Computed values

With DFT-r2SCAN, we obtain for a self-trapped hole in CaZn2As2 (space group P-3m1) (remark: no self-trapped carrier was found) an energy gain of the trapped state over the delocalized state of 0.00 eV.

With r2SCAN+rVV10, we obtain for a self-localized hole in InBa2SbSe5 (space group Cmc21) (remark: By its imaginary polar vibration the perfect crystal would distort at 0 K, and these numbers are for the undistorted form; no self-trapped carrier was found) an energy gain of the trapped state over the delocalized state of 0.00 eV.

With r2SCAN+rVV10, we obtain for a self-localized hole in InSiS3 (space group C2/m) an energy gain of the trapped state over the delocalized state of 0.27 eV, a level position above the VBM of 0.75 eV, a structural distortion energy ΔE_dist of 0.48 eV and an activation energy for hopping of 0.27 eV.

With DFT-r2SCAN, we obtain for a self-trapped electron polaron in baddeleyite TiO2 an energy gain of the trapped state over the delocalized state of 0.11 eV, an energy level below the conduction band minimum of 0.50 eV and a structural distortion energy ΔE_dist of 0.39 eV.

Calculations on a self-trapped electron polaron in Mo2O11P2 (space group Pnma) with DFT-r2SCAN yield an energy gain of the trapped state over the delocalized state of 0.78 eV, an energy level below the conduction band minimum of 1.78 eV, a structural distortion energy ΔE_dist of 1.00 eV and an activation energy for hopping of 0.37 eV.

Calculations on a self-localized hole in Sc2Te3 (space group Fddd) with r2SCAN+rVV10 (remark: no self-trapped carrier was found) yield an energy gain of the trapped state over the delocalized state of 0.00 eV.

Calculations on a self-trapped hole in ZnMoTeO6 (space group P21212) with r2SCAN+rVV10 yield an energy gain of the trapped state over the delocalized state of 0.52 eV, a level position above the VBM of 1.37 eV, a structural distortion energy ΔE_dist of 0.85 eV and an activation energy for hopping of 0.15 eV.

Calculations on a self-trapped electron polaron in SrB2S4 (space group P21/c) with DFT-r2SCAN yield an energy gain of the trapped state over the delocalized state of 0.72 eV, an energy level below the conduction band minimum of 2.08 eV and a structural distortion energy ΔE_dist of 1.36 eV.

Calculations on a self-trapped electron polaron in BaGeSi3O9 (space group P-6c2) with DFT-r2SCAN yield an energy gain of the trapped state over the delocalized state of 0.18 eV, an energy level below the conduction band minimum of 2.04 eV and a structural distortion energy ΔE_dist of 1.86 eV.

Calculations on a self-localized hole in NbCuO3 (space group C2/m) with DFT-r2SCAN yield an energy gain of the trapped state over the delocalized state of 0.29 eV, a level position above the VBM of 0.61 eV and a structural distortion energy ΔE_dist of 0.32 eV.

With DFT-r2SCAN, we obtain for a self-trapped electron polaron in Mg2SiO4 (space group Cmc21) an energy gain of the trapped state over the delocalized state of 0.50 eV, an energy level below the conduction band minimum of 3.47 eV and a structural distortion energy ΔE_dist of 2.97 eV.

Calculations on a self-localized hole in Ag2CaSiSe4 (space group I222) with r2SCAN+rVV10 (remark: no self-trapped carrier was found) yield an energy gain of the trapped state over the delocalized state of 0.00 eV.

With DFT-r2SCAN, we obtain for a self-trapped electron polaron in perovskite HfSrS3 (remark: no self-trapped carrier was found) an energy gain of the trapped state over the delocalized state of 0.00 eV.

With r2SCAN+rVV10, we obtain for a self-trapped hole in MgCd4S5 (space group I-4) (remark: no self-trapped carrier was found) an energy gain of the trapped state over the delocalized state of 0.00 eV.

With DFT-r2SCAN, we obtain for a self-trapped hole in Sr3Ga2P4 (space group C2/c) (remark: no self-trapped carrier was found) an energy gain of the trapped state over the delocalized state of 0.00 eV.

With r2SCAN+rVV10, we obtain for a self-localized hole in SnGa4Sb2Se (space group I-42m) (remark: no self-trapped carrier was found) an energy gain of the trapped state over the delocalized state of 0.00 eV.

Calculations on a self-trapped hole in GeSiS3 (space group P21/c) with r2SCAN+rVV10 yield an energy gain of the trapped state over the delocalized state of 0.18 eV, a level position above the VBM of 0.73 eV, a structural distortion energy ΔE_dist of 0.55 eV and an activation energy for hopping of 0.13 eV.

With DFT-r2SCAN, we obtain for a self-trapped hole in CuAlGeS4 (space group I-4) an energy gain of the trapped state over the delocalized state of 0.07 eV, a level position above the VBM of 0.21 eV and a structural distortion energy ΔE_dist of 0.14 eV.

Calculations on a self-localized hole in Al2CuAgO4 (space group P-6m2) with DFT-r2SCAN (remark: no self-trapped carrier was found) yield an energy gain of the trapped state over the delocalized state of 0.00 eV.

With r2SCAN+rVV10, we obtain for a self-localized hole in Sb4P6Se18 (space group P21/c) (remark: no self-trapped carrier was found) an energy gain of the trapped state over the delocalized state of 0.00 eV.

Calculations on a self-localized hole in ZrInCuSe3 (space group Cmcm) with DFT-r2SCAN (remark: no self-trapped carrier was found) yield an energy gain of the trapped state over the delocalized state of 0.00 eV.

Calculations on a self-trapped electron polaron in NaBS2 (space group R-3c) with DFT-r2SCAN yield an energy gain of the trapped state over the delocalized state of 0.13 eV, an energy level below the conduction band minimum of 1.06 eV and a structural distortion energy ΔE_dist of 0.93 eV.

With DFT-r2SCAN, we obtain for a self-localized hole in GeSiO4 (space group P3121) an energy gain of the trapped state over the delocalized state of 0.80 eV, a level position above the VBM of 2.15 eV, a structural distortion energy ΔE_dist of 1.35 eV and an activation energy for hopping of 0.39 eV.

Calculations on a self-trapped electron polaron in Ti2La2SiO9 (space group C2/m) with DFT-r2SCAN yield an energy gain of the trapped state over the delocalized state of 0.62 eV, an energy level below the conduction band minimum of 1.47 eV and a structural distortion energy ΔE_dist of 0.85 eV.